r2SCAN predicts that an O atom (bonded to 1 Ga and 2 Zn; 3.36 Å from the defect) at an O vacancy with one H 3.9 Å away (charge -1; as H on metal; the missing O was bonded to 4 Zn; the metals nearest to the vacant site are Zn at 1.6 Å, Zn at 1.8 Å, Zn at 1.9 Å, Zn at 2.1 Å and Zn at 2.9 Å) in a-Ga-Zn-O (cation ratio Ga:Zn = 1:2) (remark: such values missed their lab check; a learned potential made the glass; it may ionize in a larger cell; metals trap two of the electrons, and in HSE06 such forms are almost never as stable as charge +1) has a C_Q (e²qQ/h) of ¹⁷O of 4.56 MHz and an asymmetry parameter η of the electric field gradient tensor of 0.31. r2SCAN gives an added Ir atom in orthorhombic Ni₂Si (Pnma, orthorhombic) (kick-out configuration on an Ni site) a partial charge on iridium from Bader analysis of -1.54 e, a μ(Ir) of 0 Bohr magnetons, a V_rel of 22.4 Å3, a minimum Ir-Si distance of 2.36 Å and a minimum Ir-Ni distance of 2.65 Å. LAK ΔSCF on r2SCAN geometries gives an O atom (neighbours Zn at 2.04 Å (which has 4 O), Zn at 2.09 Å (4 O), In at 2.11 Å (5 O), In at 2.15 Å (6 O)) in a-In-Zn-O (cation ratio In:Zn = 1:2) (undefected host, quenched structure no. 3) (remark: not checked against measurements; a learned potential made the glass) a XPS chemical shift ΔE_b of the O 1s level relative to its mean in the defect-free film of 0.09 eV. binary-encounter-Bethe (BEB) theory on Hartree-Fock orbitals with an ωB97M-V threshold gives gaseous Fe(acac)3 (name: tris(acetylacetonato)iron) (remark: not checked against measurements; its ionization threshold is unsure) a total ionization cross section at an incident electron energy of 70 eV of 44.3 Å², a total ionization cross section at an incident electron energy of 100 eV of 44.3 Å², a total ionization cross section at an incident electron energy of 200 eV of 36.5 Å², a total ionization cross section at an incident electron energy of 500 eV of 22.2 Å² and a total ionization cross section at an incident electron energy of 1000 eV of 13.6 Å². r2SCAN gives a Zn atom (bonded to 4 O; 2.84 Å from the defect) at an O vacancy holding two H (charge +2; as one H on metal and a hydroxyl; the missing O was bonded to 4 In; nearest metals In at 1.9 Å, In at 2.4 Å, In at 2.5 Å, In at 2.9 Å and Zn at 3.5 Å) in a-In-Zn-O (cation ratio In:Zn = 2:1) (remark: not checked against measurements; a learned potential made the glass; without the cell's charged background, about 0.2 eV higher per unit of positive charge; with the core hole its sign may differ) an initial-state ΔBE(Zn 1s) vs. the Zn mean in the defect-free film of 0.11 eV and an initial-state ΔBE(Zn 1s) vs. the same atom without the defect of 0.10 eV. r2SCAN+rVV10 predicts that polar orthorhombic (Pca21) Hf₀.₅Zr₀.₅O₂ with C on 1.56% of the anion sites and compensating vacancies on 1.56% of the O sites (zero stress, single Hf₁₆Zr₁₆CO₆₂ SQS, lowest-energy unconstrained switching path found, 32 f.u. reversed) (remark: not checked against measurements) has a polarization switching barrier of 30.7 meV per formula unit. LAK on r2SCAN geometries gives the 12 Zn atoms in In-Ga-Zn oxide (amorphous, 1:4:1 metal atomic ratio) (undefected host, quenched structure no. 7) (remark: such values missed their lab check; a learned potential made the glass) a mean absolute ⁶⁷Zn quadrupolar coupling constant C_Q over all sites of 24.0 MHz, a mean absolute value of C_Q (e²qQ/h) for ⁶⁷Zn in the 7 ZnO4 polyhedra of 28.6 MHz and a mean absolute value of C_Q (e²qQ/h) for ⁶⁷Zn in the 5 ZnO5 polyhedra of 17.4 MHz. r2SCAN gives cubic MgO (111) (Fm-3m, cubic) (Mg-terminated side of a relaxed O/Mg-terminated slab, 17.0 Å thick, 1×1 surface cell, interlayer spacing 1.21 Å at the cut, Mg atom 2.47 Å beneath the outermost atom) (remark: may depend on the slab's thickness) an outward displacement from the ideal bulk position of -0.03 Å, a lateral displacement relative to the bulk-terminated position of 0.00 Å, a Bader charge of 1.67 e, a minimum Mg-O distance of 2.074 Å and a magnetic moment on the atom of 0.00 Bohr magnetons. PBEsol ΔSCF on r2SCAN+rVV10 geometries gives a surface Si atom (bonded to F and 3 Si, and to N of the adsorbate; 1.2 Å below the adsorbate-free surface's top heavy atom) beside intact adsorbed Ti(NMe2)4 on F/Si(100)-(2×1) (1 ML, one F per dimer atom) (surface coverage 0.85 nm⁻²) (remark: its lab check passed, but had no case like this; partly dissociated, with a bond stretched by over 18%; at best metastable, as a reacted form is lower) a Si 2p3/2 BE (vs. E_vac of the adsorbate-free surface, one-point calibration to experiment) of 106.68 eV and a silicon 2p3/2 core-electron binding energy shift (ΔCEBE) from the same level in the substrate of 1.05 eV. r2SCAN predicts that Sc diffusing by the vacancy mechanism in cubic RuAl (Pm-3m, cubic) (starting from Sc_Ru + V_Ru, lowest-energy pair with Sc moved to the Al site) (remark: this method missed its lab check; an upper bound) has an activation energy of diffusion at a fixed vacancy concentration of 2.04 eV. LDA predicts that (Ca, Si)-codoped Al₀.₆₇Sc₀.₃₃N in the rocksalt structure (2.08% and 2.08% of cation sites, respectively) (fully relaxed, single Al₃₀Sc₁₆SiCaN₄₈ SQS) (remark: not checked against measurements) has a unit-cell edge length a of 4.190 Å. DD-r2SCAN gives the complex formed by a H interstitial and Hf incorporated on the Al sublattice in sapphire (Al₂O₃) (lowest-energy structure taken separately for each charge) (remark: the pair may not be bound; not checked against measurements) a (2+/0) thermodynamic transition level above the valence band edge of 5.32 eV, a shift per unit pressure of the (+2/0) defect level measured from the valence band edge, E_T − E_V of -11 meV/GPa and a pressure coefficient of E_C − ε(+2/0) of 61 meV/GPa. r2SCAN + transition-state theory gives V_O in a-In-Zn-O (In:Zn = 1:1) (162-atom cell, configuration 4) (remark: a learned potential made the glass; not checked against measurements) a trap-limited defect diffusivity at 200 °C as log10(D in cm²/s), E_F at the CBM, trapping in charge state 0 of -15.3 and a trap-limited defect diffusivity at 300 °C as log10(D in cm²/s), E_F at the CBM, trapping in charge state 0 of -12.8. TASK on r2SCAN geometries gives rutile GeO₂ (P42/mnm) doped with Ce on 2.08% of the Ge sites (7.5×10²⁰ cm⁻³) (neutral dopants in periodic images, cell of undoped host at r2SCAN, D_2h, no SOC) (remark: not checked against measurements; another form is close in energy, and other methods may prefer it) a calculated mean in-gap impurity-band position ⟨E_IB⟩ − E_VBM of 3.05 eV, a calculated lower edge of the impurity band (IB) in the bandgap relative to E_V of 2.84 eV, a calculated in-gap impurity band maximum above the valence band edge of 3.19 eV, an electron occupancy of the impurity band in the bandgap of 0.0 %, a Ce character of the in-gap impurity band of 98 % and an in-gap IB weight on the NN atoms of Ce of 2 %. PBEsol on HSE06 geometries gives In on Sn's site next to Nb on Sn's site in rutile SnO2 (P42/mnm) (charge +1, spin 1/2, about Cs symmetry, nucleus: In with 6 O at 2.09 to 2.28 Å, part of the defect, 2.28 Å from the atom with the most spin) (remark: the isotropic part lacks core polarization) an indium-115 isotropic HFC constant of -55.3 MHz and a ¹¹⁵In dipolar hyperfine coupling T (A∥ = A_iso + 2T) of -1.19 MHz. RPBE//r2SCAN+rVV10 predicts that the reaction Ti(NMe2)4 → Ti(NMe2)3* + NMe2* (dissociative adsorption) on adsorbate-free Co(0001) (surface supercell of 0.84 nm²) (remark: not checked against measurements) has a pre-reaction adsorption energy, negative when bound of 1.45 eV, a ΔE_rxn from the separated reactants to the product of 1.49 eV and a best-site reaction energy, separated reactants to product (best of the sites found) of 1.24 eV. LAK on r2SCAN geometries gives a Ga atom (bonded to 4 O; 3.52 Å from the defect) at an O vacancy holding one H (charge +1; as H on metal; the missing O was bonded to 2 Ga and 2 Zn; nearest metals Ga at 2.2 Å, Zn at 2.4 Å, Ga at 2.4 Å, Zn at 2.6 Å and Ga at 3.5 Å) in a-Ga-Zn-O (cation ratio Ga:Zn = 2:1) (remark: such values missed their lab check; a learned potential made the glass; the sign means little, as η is near 1) a C_Q (e²qQ/h) of ⁷¹Ga of -9.8 MHz. r2SCAN gives polar orthorhombic (Pca21) HfO₂ with C on 1.56% of the anion sites and compensating vacancies on 1.56% of the O sites (fully relaxed Hf₃₂CO₆₂ supercell, single-domain, x_1 along the long axis and x_3 along P, with P referenced to fluorite) (remark: not checked against measurements) a piezoelectric tensor element e33 of -0.98 C/m², a piezoelectric tensor element e31 of -1.67 C/m², a piezoelectric tensor element e32 of -1.24 C/m², a piezoelectric tensor element e15 of -0.22 C/m² and a piezoelectric tensor element e24 of 0.70 C/m². PBE0-D3(BJ)/SMD//B3LYP-D4 predicts that the aqueous cleavage of the Si-N bond of Si(OH)F2-NHSiH3 (a cluster model of silicon nitride) by H2PO4⁻ (3 further explicit waters, etchant at 1 mol/L, associative path) (remark: this method missed its lab check) has a G(reactant complex) − G(separated reactants) at 25 °C of -4.0 kJ mol⁻¹, a Gibbs free energy of the first transition state (Si-O bond formation) relative to the separated reactants at 25 °C of 12.9 kJ mol⁻¹, a Gibbs free energy of the first intermediate (adduct) relative to the separated reactants at 25 °C of 3.4 kJ mol⁻¹, a ΔG of TS2 vs. separated reactants (H transfer, 25 °C) of 16.1 kJ mol⁻¹, a relative free energy at 25 °C of the adduct formed as the second intermediate, with the sum of the isolated reactants set to zero of -4.3 kJ mol⁻¹ and a ΔG‡ for Si-N bond cleavage via TS3 measured from the separated reactants at 25 °C of 12.1 kJ mol⁻¹. optB88-vdW//rev-vdW-DF2 predicts that the reaction ZrCl4(g) + 3 Al(CH3)3(g) → ZrAl3(s) + 5/2 C2H6(g) + 4 CH3Cl(g) (remark: this method missed its lab check, putting depositions too far uphill) has an electronic reaction energy ΔE_r of 3.42 eV, a ΔG at 200 °C with each gas at 1 bar of 3.22 eV, a ΔG at 300 °C with each gas at 1 bar of 3.12 eV and a ΔG at 400 °C with each gas at 1 bar of 3.04 eV. HSE06 gives a Ga-on-As antisite defect in cubic GaAs (lowest-energy structure taken separately for each charge) a lowest principal value of the defect elastic dipole, q = -1, Fermi energy at the valence-band maximum (expansion positive) of -1.3 eV, an intermediate principal value of the elastic dipole tensor (positive = expansive) for charge state -1, Fermi level at the VBM of 4.4 eV and a highest elastic dipole principal value for the defect with charge -1, Fermi level at the top of the valence band (expansion positive) of 4.4 eV. HSE06 gives V_O in a-Sn-Zn-O (Sn:Zn = 2:1) (site-averaged) (remark: a learned potential made the glass; not checked against measurements; the RPA puts such levels lower in energy; some of its traps are shallow in r2SCAN, and may ionise in a larger cell) a (2+/0) thermodynamic transition level below the conduction band edge of -0.43 eV, a (+2/0) charge transition level below the conduction band minimum, after any downhill hop in each charge state of -0.61 eV and an ε(+2/0) below the CBM, with both charge states at the same site of -0.14 eV. harmonic transition-state theory on optB88-vdW//rev-vdW-DF2 gives the reaction SiF3CH3* → CH3* + SiF3* on Pt(111) (remark: the same calculation in rev-vdW-DF2 missed its lab check on barriers) a log10 of the forward rate constant in s⁻¹ at 200 °C of -2.1, a log10 of the forward rate constant in s⁻¹ at 300 °C of 0.2, a log10 of the forward rate constant in s⁻¹ at 400 °C of 1.9, a log10(k_rev/s⁻¹) at 300 °C, per site at unit coverages of -6.1 and a log10 of the reactive sticking probability at 300 °C of -11.9. harmonic transition-state theory on r2SCAN+rVV10//rev-vdW-DF2 predicts that the reaction Ti(CH3)(NH2)Cp2* + H* → Ti(NH2)Cp2* + CH4* on N/Ti-terminated TiN(100) (remark: the same calculation in rev-vdW-DF2 missed its lab check on barriers) has a log10 of the forward rate constant in site⁻¹ s⁻¹ at 200 °C and unit coverages of 3.4, a log10 of the forward rate constant in site⁻¹ s⁻¹ at 300 °C and unit coverages of 5.1, a log10 of the forward rate constant in site⁻¹ s⁻¹ at 400 °C and unit coverages of 6.2 and a log10(k_rev/s⁻¹) at 300 °C, per site at unit coverages of -10.2. RPBE//rev-vdW-DF2 gives chd adsorbed on Si/Ti-terminated Ti5Si3(0001) (chd: 1,3-cyclohexadiene) (remark: the same calculation in rev-vdW-DF2 missed its lab check on binding energies; the program warned about an electronic state) a harmonic Gibbs free energy of adsorption at 10 Pa and 200 °C of 0.50 eV, a harmonic Gibbs free energy of adsorption at 10 Pa and 300 °C of 0.80 eV and a harmonic Gibbs free energy of adsorption at 10 Pa and 400 °C of 1.09 eV. r2SCAN predicts that O_i point defect near the interface of a-HfO₂ on a-InGaZnO₄ (0.8 Å into the amorphous InGaZnO4 from interface 2, bonded to 1 Hf + 1 In + 1 O at charge +1, bonded to 1 Ga + 2 Hf at charge -2, Fermi level at the VBM of amorphous InGaZnO4, against O2 molecules) (remark: one site in one model; includes a wider rearrangement of the stack; not converged with the cell's size; not checked against measurements) has a defect formation energy E_f for q = -2 of 3.51 eV. rev-vdW-DF2 gives CH₃O on Ru(0001) precovered with C6H10 (2,3-dimethylbutadiene) at 1.3 per nm² (1.59 nm² cell, dmbd: 2,3-dimethylbutadiene) (remark: this method missed its lab check on clean surfaces; the clean surface's cell may differ in width) an E_ads − E_ads(clean surface), positive if weaker of 0.10 eV. PBEsol at r2SCAN's lattice gives Sr on Hf's site next to interstitial H in HfO2 (Pca21) (charge -1, C1 symmetry, local vibrational mode: the highest of 3, mainly a stretch of O-H) (remark: the structure may be metastable in r2SCAN) a mode frequency (harmonic) of 3383 cm⁻¹. PBEsol gives an isolated Mn adatom on Ta(110) under 1.5% biaxial tensile strain (remark: not checked against measurements) a lowest hopping diffusion barrier of 0.428 eV. r2SCAN+rVV10 predicts that H-passivated Ge(111) slab, one H per top Ge atom, with 0.8 HCl per square nanometre adsorbed on it (cell area 1.25 nm²) (remark: a rebuilt layer, which a real surface needn't reach) has an initial mean Bader charge of surface Ge later bonded to 1 added Cl of 0.00 e, an avg. Bader partial charge, surface Ge carrying 1 added Cl, after modification of 0.47 e, a mean d(Ge–Ge) of intact back bonds, pre-modification, surface Ge receiving 1 added Cl of 2.438 Å and an average length of the unbroken Ge–Ge back bonds after surface modification, for surface Ge atoms with 1 added Cl attached of 2.477 Å. HSE06 gives Rh incorporated on the Zn sublattice in wurtzite ZnO (charge +2, spin 1/2, about Cs symmetry, nucleus: Rh with 5 O at 1.89 to 2.05 Å, part of the defect and with the most spin) (remark: transition-metal guests' couplings missed their lab check; the orbital term is left out, and may be large) a ¹⁰³Rh principal hyperfine coupling of smallest magnitude of 16.1 MHz, a middle-magnitude eigenvalue of the ¹⁰³Rh hyperfine tensor A of 32.4 MHz, a principal component of the ¹⁰³Rh A tensor largest in absolute value of 97.5 MHz and a core-polarization contribution to the ¹⁰³Rh Fermi-contact hyperfine term of 13.4 MHz. r2SCAN gives the complex formed by an O interstitial and Y incorporated on the La sublattice in A-La₂O₃ (charge state -2, at the O site coordinated by 4 La at 2.37–2.45 Å) (remark: such values missed their lab check) an initial-state chemical shift of the oxygen 1s binding energy for one atom 1.1 Å from the centre of the defect, referenced to the perfect lattice of -0.66 eV, an initial-state chemical shift of the oxygen 1s binding energy for one atom 1.9 Å from the centre of the defect, referenced to the perfect lattice of -0.60 eV, an initial-state chemical shift of the oxygen 1s binding energy for one atom 3.1 Å from the centre of the defect, referenced to the perfect lattice of -0.10 eV, an initial-state chemical shift of the oxygen 1s binding energy for one atom 3.3 Å from the centre of the defect, referenced to the perfect lattice of -0.49 eV, an initial-state chemical shift of the oxygen 1s binding energy for one atom 3.4 Å from the centre of the defect, referenced to the perfect lattice of -0.40 eV and an initial-state O 1s core-level binding-energy shift relative to the perfect crystal (single atom 4.4 Å from the defect center, lower value of the 2 inequivalent sites at that distance) of -0.46 eV.